Computed values

At the DFT (r2SCAN) level, an O atom (bonded to 2 In and 1 Ga; 3.31 Å from the defect) at an O vacancy holding one H (charge -1; as H on metal; the missing O was bonded to 2 In and 1 Zn; nearest metals In at 1.9 Å, Zn at 2.2 Å, In at 2.2 Å, Ga at 3.3 Å and Ga at 3.6 Å) in InGaZnO4 in the amorphous phase (remark: not checked against measurements; a learned potential made the glass; it may ionize in a larger cell; metals trap two of the electrons, and in HSE06 such forms are almost never as stable as charge +1; includes a lasting rearrangement of the glass; without the cell's charged background, about 0.2 eV higher per unit of positive charge; with the core hole its sign may differ) shows an initial-state contribution to the O 1s binding energy shift from the average over O atoms in the defect-free film of -0.42 eV and an initial-state oxygen 1s core-electron binding energy minus that of the same atom without the defect of 0.07 eV.